Simulation summary

When a single Mo adatom on a MoS₂ monolayer is calculated with rev-vdW-DF2 (remark: the same calculation in r2SCAN+rVV10 missed its lab check on barriers; assumes that the spin changes freely along the path; functionals disagree on its spin), the hopping diffusion barrier in the easiest direction is 0.613 eV. We ran HSE06 ΔSCF on an O atom (bonded to 2 Si at 1.62 to 1.64 Å with an angle of 145°; 1.1 Å into the amorphous Al2SiO5 from the interface at the N face (000-1) of GaN) in a stack of Al₂SiO₅/GaN(0001) stack (remark: atoms' shifts narrowly missed their lab check; one small model of the interface) and found that its core-level O 1s binding-energy shift (relative to the mean line inside the amorphous Al2SiO5) is 0.00 eV. We ran ωB97M-V//r2SCAN+rVV10 on the etch step (*Si)SiHF2 + HF(g) + H2O(g) → *SiH + H2O(g) + SiHF3(g) (HF breaking the last Si-Si back bond, with H2O as the proton's relay) on (111) surface of silicon with one H atop every top-layer Si atom (surface unit cell of 1.15 nm²) (remark: not checked against measurements) and found that its co-adsorption energy of both molecules before reaction (negative if bound) is -0.79 eV, its reaction energy (from the separated reactants to the separated products) is -1.44 eV, its reaction energy (from the separated reactants to the adsorbed products, before desorption) is -1.80 eV and its desorption energy of both gaseous products is 0.36 eV. We ran LAK on B19 WIr (remark: not checked against measurements) and found that its product ρλ of resistivity and mean free path (constant mean free path, along a) is 7.12 ×10⁻¹⁶ Ω m², its product ρλ of resistivity and mean free path (constant mean free path, along b) is 7.24 ×10⁻¹⁶ Ω m², its product ρλ of resistivity and mean free path (constant mean free path, along c) is 9.70 ×10⁻¹⁶ Ω m² and its product ρλ of resistivity and mean free path (constant mean free path, averaged over directions) is 7.86 ×10⁻¹⁶ Ω m². When gaseous GeMe(SiH3)⁻ (doublet, anion of: methyl(silyl)germanium) is calculated with ωB97X-D3(BJ), the Hirshfeld charge on the Ge atom is -0.36 e, the Hirshfeld charge on the methyl ligand is -0.27 e, the Hirshfeld charge on the silyl ligand is -0.36 e, the Hirshfeld spin population on the Ge atom is 0.78, the Hirshfeld spin population on the methyl ligand is 0.07 and the Hirshfeld spin population on the silyl ligand is 0.15. We ran transition-state theory on rev-vdW-DF2//r2SCAN+rVV10 on H2O adsorbed on a full inhibitor layer of butylphosphonic acid (bound by BuPO3H2 + OH* → PC4H10O3* + H2O; 3.4 per nm²) on non-crystalline TiO₂ with 4.1 surface OH groups per square nanometer (1.46 nm² supercell, gas pressure 10 Pa) (remark: r2SCAN+rVV10 missed its lab check on layers' densities and losses; one patch of a glass that a learned potential made) and found that its log10 of the equilibrium fractional coverage by the intact molecule, ignoring reactions (250 °C) is -6.0. We ran RPBE on rescaled rev-vdW-DF2 geometries on an interstitial N atom beneath the θ-CuAl₂(001) surface with Al termination (N coverage 9.6 atoms/nm² (7 per cell), most weakly bound atom at its most stable subsurface site within 2.15 Å of the surface, the rest staying adsorbed) (remark: the same calculation in rev-vdW-DF2 missed its lab check on pure metals; the layer reconstructs the surface, and other reconstructions may be lower; a whole plane shifted sideways, so it may depend on the slab's size; metastable, as a structure with another adatom moved lies lower; reference state: metastable, as a structure with another adatom moved lies lower) and found that its energy relative to N on the surface is -0.56 eV. We ran transition-state theory on rev-vdW-DF2//r2SCAN+rVV10 on the reaction [C6H17N2Si]* + Ru(dmpd)2 → dmpd* + [C6H17N2Si]Ru(dmpd)* (Ru(dmpd)2 = bis(2,4-dimethylpentadienyl)ruthenium) at a full inhibitor layer of bis(dimethylamino)dimethylsilane (bound by SiMe2(NMe2)2 → SiC6H17N2* + ½ H2; 1.9 per nm²) on bare Ru(0001) (1.57 nm² cell, gas at 10 Pa) (remark: not checked against measurements; from a constrained structure, not a true saddle; with estimated vibrations) and found that its log10 of the rate constant of the reaction from the adsorbed state in s⁻¹ (250 °C) is -21.0. We ran r2SCAN+rVV10 on orthorhombic Pca2₁ HfO₂ with Si on 6.25% of cation sites, the dopants ordered in consecutive neighbouring cation planes perpendicular to the polar phase's b axis (Hf₃₀Si₂O₆₄ cell at zero stress, coherent polarization reversal along the Pbcm pathway, O ions moving across the cation planes) and found that its volume per cation site (at the transition state) is 32.34 Å³ and its calculated band gap (at the transition state) is 4.6 eV. When a slab model of the monoclinic HfO₂ (001) surface (P21/c, free-standing, 6 cation layers) (after adsorption of 2 HCl per 26 Å² on each of the two surfaces) is calculated with r2SCAN+rVV10 (remark: not checked against measurements), the surface energy (mean of both faces, relative to the crystal and free HCl at 0 K) is -0.1 J/m², the energy relative to the bulk monoclinic (P21/c) phase and free HCl at 0 K is -19.8 meV per cation and the energy change from the bare film (per HCl taken up, negative if favorable) is -1.732 eV. We ran HISS on the nitrogen-on-oxygen substitutional defect in InGaZnO₄ (amorphous, low density, 4.75 g/cm³) (avg. over sites) (remark: a learned potential made the glass; not checked against measurements, and a related check on crystals missed; the sites that gave a value needn't be typical) and found that its reaction energy of filling the O vacancy (negative if favourable) (from ½N2, charge +2 when empty and -1 when filled, Fermi level at the conduction band minimum) is -1.46 eV. We ran r2SCAN on HSE06 geometries on zinc incorporated on the gallium sublattice (Zn_Ga) in monoclinic Ga₂O₃ (charge +1, spin 1, on the Ga site with 4 O at a mean 1.84 Å, about Cs symmetry, nucleus: Ga with 4 O at 1.82 to 1.87 Å, 3.22 Å from the atom with the most spin, mean of 2 alike) (remark: the isotropic part lacks core polarization; in a test radical the isotropic part was over 25% off the all-electron value) and found that its isotropic ⁶⁹Ga hyperfine coupling a is -16.5 MHz and its axial ⁶⁹Ga hyperfine coupling b (A∥ = a + 2b) is 0.36 MHz.